r2SCAN meta-GGA run on Hf2ZrP [Cmcm] finished: average Bader volume of Hf = 19.1 Å³, average Bader volume of Zr = 17.6 Å³, average Bader volume of P = 21.7 Å³